First-principles data

4H-SiC (P63mc) with B on 1.56% of the Si sites (7.6×10²⁰ cm⁻³), periodic array of neutral dopants, site beside 4 C (hexagonal), at the undoped r2SCAN lattice, site symmetry 3m, no spin-orbit coupling
functional: LAK on r2SCAN geometries
remark: not checked against measurements; another form is close in energy, and other methods may prefer it
number of free holes per dopant: 1

non-crystalline Al₂O₃ with 7.2 surface OH groups per square nanometer, reaction O-H* + Hf(NMe2)4 → O-Hf(NMe2)3* + HNMe2 (Hf(NMe2)4 = tetrakis(dimethylamido)hafnium) at a full inhibitor layer of ethanol (bound by EtOH + OH* → C2H5O* + H2O; 5.4 per nm²), 1.11 nm² cell
functional: ωB97M-V//r2SCAN+rVV10
remark: not checked against measurements; a surface atom is drawn up, over an unknown barrier; one patch of a glass that a learned potential made; the slab has a lower form
reaction energy (from the separated reactants to the adsorbed products): -0.65 eV
reaction energy (from the separated reactants to the separated products): -0.12 eV

Sc-doped monoclinic Hf₀.₅Zr₀.₅O₂ (P21/c) with Sc on 12.5% of cation sites and charge-compensating vacancies on 3.12% of O sites, stress-free, one quasi-random Hf14Zr14Sc4O62 cell
functional: r2SCAN+rVV10
effective coordination number of Sc: 6.2
mean bond length of Sc: 2.122 Å
effective coordination number of Hf: 6.5
mean bond length of Hf: 2.118 Å
effective coordination number of Zr: 6.6
mean bond length of Zr: 2.135 Å

the aqueous cleavage of the Si-N bond of Si(NH2)3-NHCH3 (a cluster model of SiCN) by HF with H3O⁺, 3 further explicit waters, etchant at 1 mol/L, its parts already together, associative path
functional: r2SCAN-D4/SMD//B3LYP-D4
remark: this method missed its lab check
Gibbs energy of the reactant complex relative to the separated reactants (25 °C): -58.6 kJ/mol
Gibbs energy of the first transition state relative to the separated reactants (Si-O forms, 25 °C): -38.0 kJ/mol
Gibbs energy of the first intermediate relative to the separated reactants (adduct, 25 °C): -87.8 kJ/mol
Gibbs energy of the second transition state relative to the separated reactants (3 H transfers, 25 °C): -81.1 kJ/mol
Gibbs energy of the second intermediate relative to the separated reactants (adduct, 25 °C): -106.4 kJ/mol
Gibbs energy of the third transition state relative to the separated reactants (2 H transfers, 25 °C): -106.2 kJ/mol